Computed values

| formula | case | method | remark | quadrupole coupling constant C_Q(²⁷Al) [MHz] | spin density integrated over the atom's Voronoi cell [electrons] |
|---|---|---|---|---|---|
| α-aluminum oxide | C–Ca complex (C_Al–Ca_Al), charge +1, spin 1/2, about C1 symmetry, nucleus: Al with 6 O at 1.83 to 1.97 Å, 1.83 Å from the atom with the most spin | DD-PBE0 on HSE06 geometries | a lower, rearranged state exists | -5.74 | -0.008 |